Computed values

r2SCAN+rVV10 shifted to the HSE06 gap gives PuMgNa2Cl8 [P2/m] a theoretical absorption onset relative to the band gap of 0.18 eV, a direct absorption edge (α = 10 μm⁻¹) of 5.04 eV, a 589 nm absorption coefficient due to k-conserving transitions of 0.36 per μm and an ideal solar conversion efficiency of a 0.5 micron thick PV cell without phonon-assisted absorption of 17.0 %.